DFT results

Crystal  Case  Functional  Remark  Result
GaAs (F-43m) with Cd on 6.25% of the Ga sites (1.4×10²¹ cm⁻³)  periodic array of neutral dopants, at the undoped r2SCAN lattice, no spin-orbit coupling  DFT (r2SCAN)  the same calculation in HSE06 missed its lab check  doping-induced increase in optical bandgap 0.561 eV; optical effective mass of holes m*<sub>opt</sub> 0.455 mₑ; unscreened plasma frequency 2.04 eV
twin boundary in TaN (WC-type, twin plane (32-51))  -  LAK + Landauer transport  the same calculation in r2SCAN missed its lab check on pure metals' clean boundaries; sensitive to the cell, as the crystal has few channels  AR 169 fΩ m²; R̄ 82.8 %; Landauer G/A 0.004902 ×10¹⁵ S/m²
CCHCHCCHC* → CHCCHCHC* + C* on Ru(10-11)  -  rev-vdW-DF2  the barrier may be too low, as DFT didn't follow the whole path  r‡(C–C), breaking bond 1.96 Å; magnitude of the TS imaginary frequency with the slab atoms held fixed 220 cm⁻¹; net Bader charge of the adsorbate at the transition state -1.57 e; ΔE<sub>ZPE</sub>‡ for the forward reaction -0.07 eV
Ni(CH2CHCH2)Cp adsorbed on Si-terminated NiSi2(111) precovered with 5.2 I per nm²  simulation cell of 1.15 nm² in the surface plane  r2SCAN+rVV10//rev-vdW-DF2  the same calculation in rev-vdW-DF2 missed its lab check on clean surfaces; it binds differently on the clean surface  change in adsorbate binding energy from the clean surface (positive = weakened, negative = strengthened) 0.80 eV
single Bi atom on free-standing ML 1H-WS<sub>2</sub> with a pair of nearest-neighbour vacant S columns  initial adsorption site, periodic layer of 77 atoms per supercell  HSE06+rVV10 on r2SCAN+rVV10 geometries  -  E<sub>HOMO</sub> − E<sub>vac</sub> (atom side) -5.77 eV; LUMO energy relative to the vacuum level on the atom's side -5.06 eV
the gas-phase dissociation GeF3(NH2) → GeF3 + NH2  -  CCSD(T)//ωB97X-D3(BJ)  not checked against measurements  0 K bond dissociation energy 3.99 eV
P21/c monoclinic phase of HfO<sub>2</sub> with Si dopants occupying 18.8% of cation sites  fully relaxed Hf<sub>26</sub>Si<sub>6</sub>O<sub>64</sub> supercell, one special quasi-random structure  r2SCAN+rVV10  not checked against measurements; the monoclinic phase is strongly distorted  min(a<sub>pc</sub>, b<sub>pc</sub>, c<sub>pc</sub>) 4.999 Å; intermediate pseudocubic lattice parameter 5.035 Å; pseudocubic long-axis length 5.298 Å
zircon-type ZrSiO<sub>4</sub>  Zr vacancy, charge -4, atom: Zr with 8 O at 1.97 to 2.45 Å, 3.5 Å from the defect  HSE06 ΔSCF on r2SCAN geometries  such values missed their lab check, which had only other elements  Zr 3d binding energy shift with respect to the pristine bulk -1.44 eV
the gas-phase dissociation Si(NCO)4⁻ → Si(NCO)3⁻ + NCO  -  ωB97M-V//ωB97X-D3(BJ)  not checked against measurements  dissociation energy (T = 0 K) 2.93 eV
amorphous multicomponent oxide with In, Ga and Zn cations in a mole ratio of 4:1:1  O atom (bonded to 3 In and 1 Zn; 2.64 Å from the defect) at an O vacancy holding one H (charge +1; as H on metal; the missing O was bonded to 3 In and 1 Zn; nearest metals Zn at 1.9 Å, In at 2.1 Å, In at 2.2 Å, In at 2.4 Å and In at 3.6 Å)  HSE06 on r2SCAN geometries  such values missed their lab check; a learned potential made the glass  C_Q (e²qQ/h) of ¹⁷O 5.38 MHz
elementary step CH<sub>3</sub>N(C)CH<sub>2</sub>CH<sub>2</sub>N(CH<sub>3</sub>)CH<sub>3</sub>* → CH<sub>3</sub>N(C)CH<sub>2</sub>CH<sub>2</sub>N(CH<sub>2</sub>)CH<sub>3</sub>* + H* at the Al/Ni-terminated (110) surface of NiAl  -  r2SCAN+rVV10//rev-vdW-DF2  the same calculation in rev-vdW-DF2 missed its lab check  energy barrier for the surface reaction from the adsorbed initial state 1.36 eV
O-deficient Ge-doped monoclinic ZrO<sub>2</sub> (P21/c), 3.12% of cations replaced by Ge and 1.56% of O sites vacant without charge compensation  fully relaxed Zr<sub>31</sub>GeO<sub>63</sub> supercell, one special quasi-random structure  r2SCAN+rVV10  not checked against measurements  direction-averaged clamped-strain static permittivity 19.7; one third of the trace of the optical dielectric tensor 4.93; smallest principal static relative permittivity, strain-clamped 16.4; middle principal static relative permittivity at fixed strain 20.7; maximum principal value of the clamped static dielectric tensor (constant strain) 22.1